r²SCAN predicts that the (001) surface of Sc2MoO6 (space group P42/mnm) (13.9 Å film) has a surface energy of 1.46 J/m².
r²SCAN predicts that Sc2Ge2Se5 (space group Cm, #8) has an energy of formation of -1.12 eV per atom.
LDA gives the (100) facet of intermetallic Mn3Ga2Al (space group Cmmm, #65) (slab thickness = 7.6 Å) (remark: doubtful) a density of states within about 0.2 eV of the Fermi level of 0.886 states/eV per atom and a spin polarisation near the Fermi level of -8.11 %.
PBEsol gives a (11-20) thin film of intermetallic AgCu2 (~8 Å thick ({211} of the parent cubic lattice), outermost Ag replaced by Pt) a mean distance to the nearest neighbour of 2.529 Å, a height between the outermost atoms of 7.320 Å and a distance from a replaced site to the nearest atom of the rest of the film of 2.500 Å.
PBEsol gives InGaPSb (space group P3m1, #156) a lattice constant a of 4.199 Å and a lattice constant c of 7.067 Å.
rev-vdW-DF2 gives Ag on the Mg site in magnesium cadmium zinc selenide MgCdZn2Se4 (space group I-42m, #121) (1 of 5 replaced) (remark: doubtful: it includes the strain energy of another functional's geometry) a substitution energy of 3.18 eV.
r²SCAN+D3(BJ) gives a two-dimensional crystal of TaMo2S3Se3 (space group Cm, #8) (2 ML) a cleavage energy of 0.50 J/m².
HISS gives the (010) facet of intermetallic Rh6NiAl5 (space group Cmmm, #65) (slab thickness = 12.6 Å) a density of states within about 0.2 eV of the Fermi level of 0.195 states/eV per atom, a spin polarisation near the Fermi level of 5.19 % and a largest spin moment on one atom of 1.442 μB.
HSE12 predicts that Na on the Mg site in murdochite-type Mg6MnO8 (x_Na = 16.7%) has a calculated widest gap near the Fermi level of 3.194 eV, a calculated gap between filled and empty levels of 0.711 eV, a net spin moment of the cell of 2 μB and a largest spin moment on one atom of 2.898 μB.
r²SCAN gives Mo on the Si site (12-fold site) in C49 TiSi2 (x_Mo = 12.5%) a lattice constant a of 3.705 Å, a lattice constant b of 12.82 Å, a lattice constant c of 3.676 Å, a mean distance from the doped site to its 12 nearest neighbours of 2.746 Å and a change in volume per atom of 2.610 %.
r²SCAN+SOC gives a neutral Zr vacancy in Hf3ZrC4 (space group Pm-3m) (32-atom cell, from the pure elements) (remark: doubtful: the cell's symmetry or starting geometry may have kept it from a lower structure) a defect formation energy of 9.34 eV.
GAM predicts that the americium chloride AmCl3 (space group P6_3/m, #176) (remark: doubtful) has a density of states within about 0.2 eV of the Fermi level of 1.642 states/eV per atom and a spin polarisation near the Fermi level of 100 %.
HSEsol gives the (110) facet of intermetallic Ni7Cu3 (space group C2/m, #12) (slab thickness = 10.1 Å) (remark: doubtful) a work function of 4.29 eV.
TM gives the tantalum nickel silicide TaNiSi (space group P-62m, #189) a density of states within about 0.4 eV of the Fermi level of 0.664 states/eV per atom.
HSE06 gives the (100) surface of YBO2Se (space group Cmc21) (5.6 Å film) a mean distance to the nearest neighbour of 1.803 Å, a distance between the film's outermost nuclei of 3.095 Å and a shortest distance between two atoms of 1.320 Å.
r²SCAN gives a neutral Ag monovacancy in intermetallic Sr5Pd2Ag (space group Fmmm, #69) (simulation box of 32 atoms) a mean outward shift of the defect site's first shell of neighbours of 0.058 Å and a largest shift of a host atom of 0.081 Å.
r²SCAN gives Sb on the Ge site in KGeH3 (space group P2_1/m, #11) (1 of 6 replaced) a largest spin moment on one atom of 0.198 μB.
r²SCAN gives the (10-10) facet of intermetallic Ti5Ru (space group P6_3/mmc, #194) (slab thickness = 14.1 Å) a work function of 3.85 eV.
HSE06 predicts that the (11-20) facet of magnesium beryllium phosphide MgBe2P2 (space group P-3m1, #164) (slab thickness = 9.1 Å) has an electron affinity of 3.70 eV.
BEEF-vdW predicts that intermetallic Nb4Cu8Al3Ga (space group I4/mmm, #139) has a volume of 14.4 Å³ per atom.
BLYP predicts that the (001) facet of intermetallic MgLa3Al (space group Cmcm, #63) (slab thickness = 10.9 Å) has a work function of 2.18 eV.
r²SCAN gives Sr2LiAg3Al2Se8 (space group P2, #3) (remark: doubtful: it includes the strain energy of another functional's geometry) an energy of formation of -1.08 eV per atom.
HSE06 predicts that the (100) facet of ordered Ta0.75Nb0.25P (space group Imm2, #44) (slab thickness = 8.2 Å) has a calculated band gap of 0.00 eV.
PBEsol gives B19 TiPt (space group Pmma) an energy of formation of -0.95 eV per atom.